Simulation summary

orthorhombic La2In3AgS8 (space group #44) by r²SCAN => ρ 4.519 g/cc, ⟨d_NN⟩ 2.586 Å, a 7.938 Å, lattice parameter b 8.147 Å, c lattice constant 11.21 Å, average nearest-neighbor distance around La (CN = 4) 2.834 Å
Ta4NiCo (space group I422), +1.5% uniaxial strain along [001] by GGA-PBEsol => calculated band gap 0.00 eV
HfPd3 (space group Pm-3m) by HSE => lowest optical phonon frequency at Γ (imaginary shown as negative) 106.0 1/cm
tetragonal Ba3InO4F (space group #140) by SevenNet-l3i5 (machine-learned potential) => mean atomic volume 19.0 Å³ per atom